Calculated properties

formula; space group; system; theory; remark; result
triclinic In7PAsSb5; P1, no. 1; neutral V_In center (site 2 of 7), 28-site supercell, all Δμ = 0 relative to the elemental phases; GGA-PBEsol; -; defect formation energy 2.23 eV
monoclinic Fe2SiGe; P21, no. 4; -; HSE; doubtful: it includes the strain energy of another functional's geometry; E_mix (ref. FeSi and FeGe, both P213) 36.87 meV atom⁻¹